First-principles data

Within rev-vdW-DF2, SnMo3Se2Te6 [P3m1] is found to have a density of states within about 0.4 eV of the Fermi level of 0.260 states/eV per atom.